Computed values

Q: What does rev-vdW-DF2 give for adsorbed BH2N(C(CH3)(NCH3))(CH3) on the (111) surface of iridium (remark: a bond is so stretched that an adsorbate may be little more than its pieces; some starts fell apart, so it may be short-lived)?
A: The nearest-neighbour B_ads–Ir_surf distance is 2.17 Å, the nearest-neighbour H_ads–Ir_surf distance is 1.66 Å, the nearest-neighbour N_ads–Ir_surf distance is 2.09 Å, the nearest-neighbour C_ads–Ir_surf distance is 2.08 Å, the B-H bond length of the adsorbed species is 1.21 Å and the B-N bond length of the adsorbed species is 1.52 Å.